When Ca2RuH6 [Fm-3m, No. 225] is calculated with the RPA on a reaction (on r2SCAN's orbitals), the energy cost of H2 loss within the random-phase approximation (RPA) is 1.87 eV per molecule.

When Ba2PtH6 [Cmce, No. 64] is calculated with the RPA on a reaction (on r2SCAN's orbitals), the energy cost of H2 loss within the random-phase approximation (RPA) is 0.87 eV per molecule.

When LiMgAlH6 [P321, No. 150] is calculated with the RPA on a reaction (on r2SCAN's orbitals), the energy cost of H2 loss within the random-phase approximation (RPA) is 0.40 eV per molecule.

We ran the RPA on a reaction (on r2SCAN's orbitals) on BeAlH5 [P21, No. 4] and found that its energy cost of H2 loss within the random-phase approximation (RPA) is 0.17 eV per molecule.